Computed values

HISS gives the (11-20) surface of La2AsSb in P63/mmc (11.0 Å film) (remark: doubtful: this k-mesh is coarse for a metal) an electron affinity of 3.55 eV.